Simulation summary

1. rhombohedral BiFeO3 [R3c], +1.5% biaxial strain in the (0001) plane, other dimensions held: DFT-PBEsol (remark: doubtful) hole mass (harmonic mean over directions) 3.400 m_e, energy relative to the unstrained cell 5.381 meV/atom